Computed values

Compound	System	Theory	Remark	Result
MoO2I2/B2H6 thermal ALD process for Mo on Mo(110)	doses: 10 Pa for 2 s then 100 Pa for 10 s, with 5 s purges	a mean-field microkinetic model on RPBE//rev-vdW-DF2 (worse than guessing on published processes)	this model missed its lab check; saturation is unsure, as dense layers rebuild the surface; no growth of Mo, with solid MoB2 favoured; that may be false, as this functional puts deposition too far uphill	net Mo growth per cycle (100 °C) 0.00 atoms/nm²
B4 ZnO	(V_O + Ag_Zn) complex, charge +1, atom: Zn with 3 O at 1.89 to 1.91 Å, 2.3 Å from the defect	HSE06 ΔSCF on r2SCAN geometries	such values missed their lab check, which had only other elements	core-level Zn 2p binding-energy shift (relative to the perfect crystal) 1.39 eV